DFT results

NH2/H-terminated Si(100)-(2×1) (one of each per dimer, all NH2 on the same side of the dimer row), reacted SiH2Cl2 (split into ClH4NSi (with NH2 from the slab, with no bond to the surface) and Cl (on Si)), coverage 0.85 per nm² by r2SCAN on r2SCAN+rVV10 geometries (remark: other products may be lower) -> ΔE_vac (adsorbate-covered minus adsorbate-free surface) 0.45 eV